AlSr3HO4 (space group I4/mcm, No. 140); hybrid DFT (HSE06); calculated direct band gap 6.06 eV
MgSnO3 (space group R3c); HSE06 with spin-orbit coupling where it matters, over all directions; electron band mass 0.33 mₑ